First-principles data

formula & case & functional & remark & work function of the surface without the monolayer [eV] \\
\hline
clean Ir(111) single-crystal surface & ordered monolayer of the sulfonic acid C6H6O3S (R-SO3H → RSO3* + ½ H2, R = phenyl), surface density 4.49 molecules per nm², 2 in each cell & BEEF-vdW on rev-vdW-DF2 geometries & not checked against measurements & 5.72 \\
clean Ta(110) single-crystal surface & ordered monolayer of the sulfonic acid C6H6O3S (R-SO3H → RSO3* + ½ H2, R = phenyl), surface density 4.35 molecules per nm², 2 in each cell & optB88-vdW on rev-vdW-DF2 geometries & not checked against measurements; noisy by about 0.05 eV & 4.99 \\
clean Al(111) single-crystal surface & ordered monolayer of the thiol C11H25NS (R-SH → RS* + ½ H2, R = 11-aminoundecyl), surface density 4.15 molecules per nm², 2 in each cell & optB88-vdW on rev-vdW-DF2 geometries & not checked against measurements; noisy by about 0.05 eV & 4.21 \\
clean Rh(111) single-crystal surface & ordered monolayer of the thiol C6H6S (R-SH → RS* + ½ H2, R = phenyl), surface density 4.02 molecules per nm², 2 in each cell & rev-vdW-DF2 & not checked against measurements & 5.45 \\
clean NiAl(110) & ordered monolayer of the phosphonic acid C10H6F17O3P (R-PO(OH)2 → RPO3H* + ½ H2, R = 1H,1H,2H,2H-perfluorodecyl), surface density 2.89 molecules per nm², 1 in each cell & optB88-vdW on rev-vdW-DF2 geometries & not checked against measurements; noisy by about 0.05 eV & 4.90 \\
clean Cu(100) single-crystal surface & ordered monolayer of the thiol C7H8S (R-SH → RS* + ½ H2, R = benzyl), surface density 4.51 molecules per nm², 2 in each cell & rev-vdW-DF2 & not checked against measurements & 4.81 \\
clean W(110) single-crystal surface & ordered monolayer of the carboxylic acid C13H23F3O2 (R-COOH → RCOO* + ½ H2, R = 12,12,12-trifluorododecyl), surface density 4.72 molecules per nm², 1 in each cell & r2SCAN+rVV10 on rev-vdW-DF2 geometries & not checked against measurements & 5.02 \\
unpassivated θ-TaN(0001), Ta-terminated & ordered monolayer of the thiol C4H10S (R-SH → RS* + ½ H2, R = butyl), surface density 3.84 molecules per nm², 2 in each cell & BEEF-vdW on rev-vdW-DF2 geometries & not checked against measurements & 5.25 \\
bare Ru(0001) & ordered monolayer of the carboxylic acid C12H22O2 (R-COOH → RCOO* + ½ H2, R = undec-10-enyl), 3.97 molecules per nm², 1 per cell & optB88-vdW on rev-vdW-DF2 geometries & not checked against measurements; noisy by about 0.05 eV & 5.32 \\
clean Ag(111) single-crystal surface & ordered monolayer of the amine C12H27N (R-NH2 → RNH2*, R = dodecyl), surface density 3.97 molecules per nm², 2 in each cell & optB88-vdW on rev-vdW-DF2 geometries & not checked against measurements; noisy by about 0.05 eV & 4.81 \\
clean RuO2(110) & ordered monolayer of the thiol C4H10S (R-SH → RS* + H*, R = butyl, H* on a surface anion), surface density 5.1 molecules per nm², 2 in each cell & BEEF-vdW on rev-vdW-DF2 geometries & not checked against measurements; r2SCAN+rVV10's magnetism here may be an artefact & 5.78 \\
bare CoSi2(111), ending in a Si-Co-Si trilayer & ordered monolayer of the thiol C18H38S (R-SH → RS* + ½ H2, R = octadecyl), surface density 5.47 molecules per nm², 2 in each cell & optB88-vdW on rev-vdW-DF2 geometries & not checked against measurements; noisy by about 0.05 eV & 5.31 \\